First-principles data

Calculations on ordered Al₀.₅In₀.₅N in No. 129 with WC (remark: doubtful: it includes the strain energy of another functional's geometry) yield a formation energy of -0.43 eV per atom.

With LAK, we obtain for Hf₂TiNiSi₄ in No. 6 (remark: doubtful: it includes the strain energy of another functional's geometry) a formation energy of -0.43 eV per atom.

With r2SCAN+rVV10, we obtain for Co₂TiAl₄ in No. 8 (remark: doubtful: it includes the strain energy of another functional's geometry) a formation energy of -0.32 eV per atom.

With PET-OMat-S (machine-learned potential), we obtain for ordered ZrSe₀.₂₅Te₁.₇₅ in No. 156 (remark: doubtful: it includes the strain energy of another functional's geometry) a formation energy of -0.84 eV per atom.

With DFT (PBE), we obtain for Hg₂PbSnS₄ in No. 65 (remark: doubtful: it includes the strain energy of another functional's geometry) a formation energy of -0.22 eV per atom.

With DFT (PBEsol), we obtain for GaBAsSb in No. 156 a formation energy of 0.23 eV per atom.

With SevenNet-l3i5 (machine-learned potential), we obtain for Mg₃InAlO₆ in No. 160 a formation energy of -2.50 eV per atom.

With rev-vdW-DF2, we obtain for NbWMo2S8 in Pmm2 a formation energy of -1.06 eV per atom.